Within r2SCAN, RhIn2 [Fm-3m, No. 225] (remark: without LO-TO splitting) is found to have a highest Γ-point phonon frequency of 164 cm^-1.